DFT results

compound, space group, method, result
TiNbCuAu, P4mm, r²SCAN, interband ε2 (3 eV) 16; interband ε2 (5 eV) 8.6
PtF4, P2/c, r²SCAN+SOC, valence spin splitting 0.00 meV; valence spin splitting coefficient α 0.00 eV Å; conduction spin splitting 0.00 meV; conduction spin splitting coefficient α 0.00 eV Å
Sc2BiS, R-3m, r²SCAN, colour CIELAB (L*) 74; colour CIELAB (a*) -1; colour CIELAB (b*) 1; colour CIELAB (C*) 2
CsSrRuCl6, P312, r²SCAN+rVV10, electron mass (in the ab plane) 38 m_e
TaNi2Te2S, P21/m, r²SCAN+rVV10, permittivity at 633 nm (ε1) 9.1; permittivity at 633 nm (ε2) 13
AgAsSe2, R-3m, r²SCAN, gap slope with pressure -17.8 meV/GPa; theoretical gap slope with log volume 1.26 eV; theoretical least direct gap slope with log volume -0.66 eV; hydrostatic bulk modulus 70.8 GPa
HfPtGa6, R-3m, r²SCAN, mean interband ε2 from 800 to 2500 nm 30
Y2Ni4Ge3P, P4mm, r²SCAN, unscreened plasma energy of free electrons 4.56 eV; least unscreened plasma energy over polarisations 4.02 eV; lowest plasmon 17.28 eV; sunlight absorbed by an opaque piece 46 %; daylight through a 10 nm film 36 %; width of hyperbolic range 0.00 eV
C32H24Br4N8O10Zn, P-1, HSE06, theoretical band gap 3.3 eV
CaGa2As2, R-3m, r²SCAN, formation energy -0.8 eV/atom
Ni2FeS4, Fd-3m, r²SCAN, permittivity at 633 nm (ε1) 7.3; permittivity at 633 nm (ε2) 18
A15 Nb3Ge, Pm-3n, r²SCAN, wavelength (dip in reflectance) 430 nm; reflectance (dip in reflectance) 53 %